Calculated properties

With HSE06 on r2SCAN+rVV10 geometries, we obtain for 3L MoS₂/WS₂/WS₂ (bottom → top, AbA CaC AcA) (sites lettered from the bottom, anions in capitals, strained to a common lattice) (remark: not checked against measurements) a Γ-point valence band edge referenced to the upper vacuum level of -5.632 eV, a contribution of layer 1 from the bottom to the valence band maximum of 16 %, a contribution of layer 2 from the bottom to the valence band maximum of 60 %, a contribution of layer 3 from the bottom to the valence band maximum of 24 %, an energy of the conduction band bottom at K with the top-side vacuum level set to zero of -4.153 eV and a share of the CBM partial charge density in layer 1 from the bottom of 100 %.

With DFT (r2SCAN), we obtain for a free-standing 1.35 nm diameter [110] nanowire of CuAl2 (I4/mcm) (84 atoms per repeat, as Al56Cu28, 300 K, current along the wire) (remark: not checked against measurements; the k-mesh may miscount a channel) a ballistic conductance G with a rigid -0.2 eV shift of the Fermi level of 7.08 G₀, a ballistic conductance G with a rigid -0.1 eV shift of the Fermi level of 6.00 G₀, a ballistic conductance G with a rigid +0.1 eV shift of the Fermi level of 9.40 G₀ and a ballistic conductance G with a rigid +0.2 eV shift of the Fermi level of 6.74 G₀.

With RPBE on r2SCAN+rVV10 geometries, we obtain for one Y atom on free-standing monolayer h-BN with a six-atom hole (one ring) whose 6 rim atoms each carry one H (remark: not checked against measurements; assumes that the spin changes freely) an energy barrier for passing through the monolayer from the landing site of 0.61 eV.

With harmonic transition-state theory on optB88-vdW//rev-vdW-DF2, we obtain for the formation of Ru(CO)* and CO* from Ru(CO)₂* on the (0001) facet of Ru already carrying 7.9 CO* per nm² (1.02 nm² cell) (remark: the same calculation in rev-vdW-DF2 missed its lab check on clean surfaces' barriers; an adsorbed state may be short-lived; the barrier may be too high, as the path starts above the reactants' lowest state) a log10(kf/s⁻¹) at 200 °C of 2.4, a log10(kf/s⁻¹) at 300 °C of 4.2, a log10(kf/s⁻¹) at 400 °C of 5.5 and a log10 of the backward rate constant in site⁻¹ s⁻¹ at 300 °C and unit coverages of 7.6.

With RPBE ΔSCF on r2SCAN+rVV10 geometries, we obtain for a surface Ti atom (bonded to 5 N, and to Cl of the adsorbate; 0.1 Å below the adsorbate-free surface's top heavy atom; one of 4 alike) beside intact adsorbed HfCl4 on bare, unpassivated (100) TiN (coverage 0.86 per nm²) (remark: its lab check passed, but had no case like this; its calibration, in a metal, may not carry over) a Ti 2p3/2 BE (vs. EF, one-point calibration to experiment) of 454.78 eV.

With r2SCAN on HSE06 geometries, we obtain for a substitutional cobalt impurity (CoSi) in diamond cubic silicon (Fd3̄m) (charge -1, spin 1, about Cs symmetry, nucleus: Si with 1 Co at 2.31 Å and 3 Si at 2.33 to 2.38 Å, 2.31 Å from the atom with the most spin, mean of 2 alike) (remark: the isotropic part lacks core polarization) an isotropic hyperfine interaction with the ²⁹Si nucleus of 1.36 MHz and a ²⁹Si anisotropic HFCC A_aniso (A∥ = A_iso + 2A_aniso) of -1.74 MHz.

With RPBE + dilute-defect thermodynamics, we obtain for a native rhodium interstitial (Rhᵢ) in rhodium aluminide (RhAl) (Pm3̄m) (remark: not checked against measurements; a host atom left its site as it relaxed; may not be converged with the cell's size) an effective defect formation energy in the stoichiometric compound at low temperature of 6.92 eV.

Calculations on the Tc + Os system (two neutral atoms in free space) (lowest electronic state found, spin-unrestricted) with scalar-relativistic CCSD(T) (remark: unlike r2SCAN's) yield a number of unpaired electrons (nα − nβ) at r = 0.35 Å of 3 and a number of unpaired electrons (nα − nβ) at r = 0.4 Å of 1.

Calculations on Al (single atom) / free-standing pristine 1L GaS (where it lands, in a periodic sheet of 64 atoms) with HSE06+rVV10 on r2SCAN+rVV10 geometries yield a highest occupied molecular orbital (HOMO) energy with respect to the vacuum on the atom's side of the sheet of -4.17 eV and an absolute LUMO level on the vacuum scale, atom side of -3.55 eV.

Calculations on the gas-phase reaction Sb(NEtMe)3 + H2O → Sb(NEtMe)2(OH) + HNEtMe with transition-state theory on ωB97M(2)//PBE0-D3(BJ) (remark: not checked against measurements; the barrier from the reactants' complex may be much higher) yield a log10 of the rate per molecule in s⁻¹ at a co-reactant partial pressure of 100 Pa and 200 °C of -1.1, a log10 of the rate per molecule in s⁻¹ at a co-reactant partial pressure of 100 Pa and 300 °C of -0.5 and a log10 of the rate per molecule in s⁻¹ at a co-reactant partial pressure of 100 Pa and 400 °C of -0.1.

Calculations on the etch step *W + *Cl → WCl(g) (the W is an adatom, and takes Cl from the terrace) on W(110) with 0.9 Cl/nm² on the terrace (1.13 nm² cell) with rev-vdW-DF2//r2SCAN+rVV10 (remark: not checked against measurements; a higher saddle may lie on the way; the open-shell product is less sure) yield a max_(i<j) (Ej − Ei) along the reaction path, including desorption of 7.43 eV.

With transition-state theory on ωB97M-V//r2SCAN+rVV10, we obtain for (cyclopentadienyl)tris(dimethylamido)hafnium adsorbed on a full inhibitor layer of methanesulfonic acid (bound by MeSO3H + NH2* → CH3SO3* + NH3; 3.4 per nm²), less one molecule per cell, on amorphous Si₃N₄ with 4.3 NH₂ and 4.3 NH per 100 Å² of surface (1.16 nm² cell) (remark: not checked against measurements; one patch of a glass that a learned potential made; the slab has a lower form; with estimated vibrations) an Arrhenius desorption activation energy of the intact molecule at 250 °C of 1.00 eV, a lg(k_des/s⁻¹), molecular desorption, T = 150 °C of 7.2, a lg(k_des/s⁻¹), molecular desorption, T = 250 °C of 9.5 and a lg(k_des/s⁻¹), molecular desorption, T = 350 °C of 11.0.